Computed values

According to PBE0-D3(BJ), gaseous P(SiMe3)Cl2 has a total dipole moment of 2.87 D, an orbital energy of the HOMO of -6.76 eV, a theoretical H-L gap of 5.60 eV, a zero-point vibrational energy (ZPVE) of 303.0 kJ mol⁻¹, a standard absolute molar entropy, 298 K of 447 J/(mol K) and a harmonic frequency of the mode with the highest IR intensity of 864 cm-1.

According to scalar-relativistic r²SCAN, an isolated pair of neutral Ca and Cu atoms (lowest electronic state found, positive if the Cu end is positive) has a net electric dipole at a pair distance of 1.1 Å of -5.73 D, a net electric dipole at a pair distance of 1.2 Å of -5.93 D, a net electric dipole at a pair distance of 1.3 Å of -6.00 D, a net electric dipole at a pair distance of 1.4 Å of -6.02 D, a net electric dipole at a pair distance of 1.5 Å of -6.05 D and a net electric dipole at a pair distance of 1.6 Å of -0.61 D.

At the PBE0-D3(BJ) level, gaseous ZrI2 (remark: a ground state's spin is unsure) shows a total dipole moment of 1.21 D, an orbital energy of the HOMO of -5.84 eV, a theoretical H-L gap of 2.91 eV, a zero-point vibrational energy (ZPVE) of 2.6 kJ mol⁻¹, a standard absolute molar entropy, 298 K of 346 J/(mol K) and a harmonic frequency of the mode with the highest IR intensity of 259 cm-1.

According to PBE0-D3(BJ), gaseous CaEt2 has a total dipole moment of 4.50 D, an orbital energy of the HOMO of -4.82 eV, a theoretical H-L gap of 3.41 eV, a zero-point vibrational energy (ZPVE) of 323.1 kJ mol⁻¹, a standard absolute molar entropy, 298 K of 399 J/(mol K) and a harmonic frequency of the mode with the highest IR intensity of 461 cm-1.

At the scalar-relativistic r²SCAN level, the Li–Si pair (neutral atoms, isolated) (lowest-energy state found, μ > 0 for Si(δ+) polarity) shows a net electric dipole at a pair distance of 0.6 Å of -0.29 D, a net electric dipole at a pair distance of 0.7 Å of -0.63 D, a net electric dipole at a pair distance of 0.8 Å of -0.94 D, a net electric dipole at a pair distance of 0.9 Å of -1.18 D, a net electric dipole at a pair distance of 1 Å of -1.36 D and a net electric dipole at a pair distance of 1.1 Å of -1.48 D.

At the ωB97M-V without VV10//ωB97X-D3(BJ) level, gaseous SiBr(NMe2) (name: bromo(dimethylamido)silicon) shows a permanent electric dipole moment of 3.22 D.

According to scalar-relativistic r²SCAN, the Cr–Pt pair (neutral atoms, isolated) (lowest-energy state found, μ > 0 for Pt(δ+) polarity) has a net electric dipole at a pair distance of 1.3 Å of 0.62 D, a net electric dipole at a pair distance of 1.4 Å of 0.43 D, a net electric dipole at a pair distance of 1.5 Å of -0.05 D, a net electric dipole at a pair distance of 1.6 Å of -0.55 D, a net electric dipole at a pair distance of 1.8 Å of -1.68 D and a net electric dipole at a pair distance of 2 Å of -2.80 D.

At the PBE0-D3(BJ) level, gaseous BH2(NMe2) shows a total dipole moment of 1.97 D, an orbital energy of the HOMO of -7.44 eV, a theoretical H-L gap of 7.25 eV, a zero-point vibrational energy (ZPVE) of 275.4 kJ mol⁻¹, a standard absolute molar entropy, 298 K of 289 J/(mol K) and a harmonic frequency of the mode with the highest IR intensity of 2648 cm-1.

According to rev-vdW-DF2, gaseous Ga2(C7H10NO)2(Me)4 (C7H10NO has SMILES [O-]N=C1CC2CCC1C2) (from the crystal with space group C2/c, 2 formula units per primitive cell) has a dipole moment magnitude of 0.00 D, an average gallium–oxygen bond length of 1.943 Å, an average gallium–nitrogen bond length of 2.064 Å and an average gallium–carbon bond length of 1.972 Å.

At the PBE0-D3(BJ) level, gaseous Mn(EtCp)2 (remark: a ground state's spin is unsure) shows a total dipole moment of 0.92 D, an orbital energy of the HOMO of -5.17 eV, a theoretical H-L gap of 4.13 eV, a zero-point vibrational energy (ZPVE) of 741.3 kJ mol⁻¹, a standard absolute molar entropy, 298 K of 495 J/(mol K) and a harmonic frequency of the mode with the highest IR intensity of 3126 cm-1.

At the scalar-relativistic r²SCAN level, the C–Na pair (neutral atoms, isolated) (lowest-energy state found, μ > 0 for Na(δ+) polarity) shows a net electric dipole at a pair distance of 0.7 Å of -0.54 D, a net electric dipole at a pair distance of 0.8 Å of 6.21 D, a net electric dipole at a pair distance of 0.9 Å of 6.27 D, a net electric dipole at a pair distance of 1 Å of 6.22 D, a net electric dipole at a pair distance of 1.1 Å of 6.11 D and a net electric dipole at a pair distance of 1.2 Å of 5.95 D.

According to scalar-relativistic r²SCAN, the Si–Ba pair (neutral atoms, isolated) (lowest-energy state found, μ > 0 for Ba(δ+) polarity) has a net electric dipole at a pair distance of 0.6 Å of 2.56 D, a net electric dipole at a pair distance of 0.7 Å of 3.13 D, a net electric dipole at a pair distance of 0.8 Å of 4.65 D, a net electric dipole at a pair distance of 0.9 Å of 5.30 D, a net electric dipole at a pair distance of 1 Å of 4.99 D and a net electric dipole at a pair distance of 1.1 Å of 3.62 D.